According to r2SCAN+rVV10, SnCa2BaBr8 [P2/m] has a barycentre of the filled part of the Br 4p band referenced to the valence band edge E_v of -2.08 eV.
According to r2SCAN+U, NiAgF4 [P21/c] has a K/μ of 3.23, a speed of longitudinal sound waves of 5.05 km/s, a v_t of 2.37 km/s, an average sound speed v_avg of 2.66 km/s, a θ_Debye of 341 K and a minimum lattice contribution to the thermal conductivity of 1.0 W/(m K).
According to r2SCAN+rVV10, ULiI6 [P-31m] has a theoretical direct gap E_g^dir of 1.07 eV and a theoretical band-gap energy (incl. SOC) of 0.99 eV.
According to DFT (r2SCAN), Ga2Co2YB [P4/mmm] has a per-atom electron population of the occupied Ga(4p) states of 2.3, an E_F-referenced center of mass of the occupied Ga 4p partial DOS of -3.29 eV, a per-atom electron population of the occupied B(2p) states of 2.5 and an E_F-referenced center of mass of the occupied B 2p partial DOS of -3.78 eV.
According to DFT (r2SCAN), Bi2AlAu3 [Pm] has an unscreened Drude plasma energy of 6.43 eV, a minimum unscreened plasma energy over polarizations of 5.20 eV, a lowest bulk plasmon energy of 11.09 eV, a −ε′/ε″ (633 nm) of 0.56, a solar absorptivity of the opaque material of 26 % and a daylight transmittance of a 10 nm film of 13 %.
At the r2SCAN+rVV10 shifted to the HSE06 gap level, Ba6As2PCl3 [C2/m] shows an a-axis refractive index at 589 nm of 2.69, a refractive index n_b at 589 nm of 2.69 and a refractive index at 589 nm normal to the ab plane of 2.71.
At the r2SCAN+rVV10 shifted to the HSE06 gap level, C16H12O2S2 [P21/c] shows a photon energy at which the direct absorption coefficient reaches 1 μm⁻¹ of 3.42 eV, a theoretical absorption threshold measured from the band-gap energy of 0.00 eV, a photon energy at which the direct absorption coefficient reaches 10 μm⁻¹ of 3.49 eV, a coefficient of direct absorption for 589 nm light of 0.00 per μm and a photovoltaic efficiency limit of a 0.5 μm film from direct optical transitions of 1.6 %.
At the DFT (r2SCAN) level, PtZnF6 [P-31c] shows a hole effective mass in the ab plane of 13 m₀ and a m_h* (∥ c) of 3.6 m₀.
According to DFT (r2SCAN), GaPd2Sc2 [Immm] has a reflectivity (450 nm) of 39 %, a reflectivity (550 nm) of 44 %, a reflectivity (633 nm) of 54 % and a reflectivity (650 nm) of 55 %.
At the r2SCAN+rVV10 level, Bi2Sr2Te5 [P-3m1] shows an E above hull of 36 meV/atom, a cohesive energy of 3.41 eV per atom, a density ρ of 6.32 g/cm^3 and an E_form (SOC) of -0.970 eV per atom.
At the DFT (r2SCAN) level, BiPd8P2 [C2/m] shows a theoretical VBM–CBM gap of 0.00 eV.
At the DFT (r2SCAN) level, Pt4Pd [Immm] shows an average Bader charge of Pd of 0.15 e and an average Bader charge of Pt of -0.04 e.
According to DFT (r2SCAN), PtMnSi [Pnma] has a ρλ figure of merit along the worst transport axis of 28.3 ×10⁻¹⁶ Ω m² and a degree of spin polarization of the current of 49 %.
According to r2SCAN+rVV10, double perovskite HoNaCs2Cl6 (remark: 4f levels left out) has an E above hull of 0.0 meV/atom and a density ρ of 3.71 g/cm^3.
At the DFT (r2SCAN) level, PtSrAsO6 [P312] shows a theoretical insulating-spin bandgap of 3.01 eV.
According to r2SCAN+rVV10, Sr8As5I [I-4] has an average Bader charge of Sr of 1.38 e, an average Bader charge of As of -2.03 e and an average Bader charge of I of -0.91 e.
According to DFT (r2SCAN), AlTi8C4 [I4/m] has a reflectivity (450 nm) of 42 %, a reflectivity (550 nm) of 46 %, a reflectivity (633 nm) of 47 % and a reflectivity (650 nm) of 47 %.
According to r2SCAN+rVV10, NdBr3 [Cmcm] has an average Bader volume of Nd of 18.9 Å3 and an average Bader volume of Br of 33.4 Å3.
According to DFT (r2SCAN), La2CaGeN [P4/mmm] has an abs. cross section per particle volume (small sphere in water, 400–700 nm) of 13 μm²/μm³ and an abs. cross section per particle volume (small sphere in water, 700–1350 nm) of 9.0 μm²/μm³.
According to r2SCAN+rVV10, NH4AmHP3O10 [P-1] has an Am-site μ_spin magnitude (incl. SOC) of 5.30 μB and a net spin magnetic moment including spin–orbit interaction of 5.84 μB per formula unit.
At the DFT (r2SCAN) level, Ga2InIr5Y2 [P4/mbm] shows a real part ε_1 of the complex permittivity for 633 nm light of -0.13 and an imaginary part of the dielectric constant at a wavelength of 633 nm of 16.
According to r2SCAN+rVV10, HfK2Br5Cl [I4mm] has a conduction-band effective mass parallel to the ab plane of 0.99 m₀ and a m_e*[001] of 21 m₀.
At the DFT (r2SCAN) level, Al12CoMn [Amm2] shows a formation enthalpy of -0.15 eV per atom.
At the DFT (r2SCAN) level, Co2Zr2Ge2C [C2/m] shows a G of 88.1 GPa, a Young's modulus of 225 GPa, a lateral contraction ratio ν of 0.28, a density ρ of 7.60 g/cm^3, a bulk modulus (K) of 166 GPa and a universal anisotropy of 0.51.
At the r2SCAN+rVV10 shifted to the HSE06 gap level, CuPuH2Cl8 [P-1] shows a refractive index at 589 nm in a direction 48° from the a axis of 1.84, a refractive index at 589 nm in a direction 43° from the a axis of 1.88 and an index of refraction at 12° to the b-axis for a wavelength of 589 nm of 2.01.
According to r2SCAN + spin-orbit coupling, SrTlBr3 [P21/m] has a valence-band spin-splitting energy of 0.00 meV, a spin-splitting coefficient α_VB of 0.00 eV Å, a spin-orbit-induced spin splitting in the conduction band of 0.00 meV and a spin-splitting coefficient α for conduction electrons of 0.00 eV Å.
According to r2SCAN+rVV10, PbLi2Cs2Br6 [C2/m] has a formation enthalpy of -1.62 eV per atom.
At the DFT (r2SCAN) level, CuEr2KS4 [Cmcm] shows an electron effective mass along the a axis of 0.30 m₀, a m_e* along b of 0.99 m₀ and a m_e*[001] of 2.8 m₀.
At the DFT (r2SCAN) level, AlGa4In [C2/m] shows a formation enthalpy of 0.11 eV per atom.
According to DFT (r2SCAN), Pm(SeO3)Cl [Pnma] has an electron density-of-states effective mass of 12 m₀, an effective density of states for electrons at T = 300 K of 1.1e+21 cm⁻³, an energy separation to the next conduction band of 0.00 eV, a hole effective mass m_h* of 6.4 m₀, a m_h* (DOS) of 9.3 m₀ and a VB effective density of states at 300 K of 7.1e+20 cm⁻³.
At the DFT (r2SCAN) level, TaAu4 [I4/mmm] shows a tantalum 5d density of states at the Fermi energy per eV per tantalum atom of 0.91 and a gold 5d density of states at the Fermi energy per eV per gold atom of 0.11.
At the DFT (r2SCAN) level, EuBaNaSi3O9 [P212121] shows a bulk elastic modulus of 77 GPa.